Task: estimate the r2SCAN+rVV10 result for C14H12CoN4O2 in C2/c.
Answer: stiffness matrix element C44 5.8 GPa, stiffness matrix element C55 7.7 GPa, stiffness matrix element C66 7.1 GPa, stiffness matrix element C15 1.4 GPa, stiffness matrix element C25 4.3 GPa and stiffness matrix element C35 2.9 GPa

Task: estimate the r2SCAN+rVV10 result for Ag(PF₆)₂ in P1̄.
Answer: stiffness matrix element C11 29.2 GPa, stiffness matrix element C12 12.3 GPa, stiffness matrix element C13 17.2 GPa, stiffness matrix element C22 59.4 GPa, stiffness matrix element C23 16.2 GPa and stiffness matrix element C33 39.3 GPa

Task: estimate the DFT (r2SCAN) result for monoclinic Cu₂SiS₃ in Cc.
Answer: stiffness matrix element C11 140 GPa, stiffness matrix element C12 62.9 GPa, stiffness matrix element C13 51.3 GPa, stiffness matrix element C22 141 GPa, stiffness matrix element C23 52.2 GPa and stiffness matrix element C33 168 GPa

Q: What does r2SCAN+rVV10 give for RhVSe₄ in Cm?
A: The stiffness matrix element C11 is 44.4 GPa, the stiffness matrix element C12 is 29.5 GPa, the stiffness matrix element C13 is 32.7 GPa, the stiffness matrix element C22 is 142 GPa, the stiffness matrix element C23 is 39.0 GPa and the stiffness matrix element C33 is 126 GPa.